Formula  Symmetry  System  Functional  Frequency of the lowest Γ-point optical mode (negative values denote imaginary frequencies) [cm^-1]
Cu3Al  I4/mmm  on the lattice of Co3Al  DFT-r2SCAN  191.3
As4Se3Te3  Cm, monoclinic  biaxially strained by -2% in the (100) plane  rVV10  35.19
HfScAu8Zn2  P-1, triclinic  P = 1.5 GPa  DFT-PBEsol  42.76
CaIrSn  P4/nmm  at 4.5 GPa  DFT-r2SCAN  92.50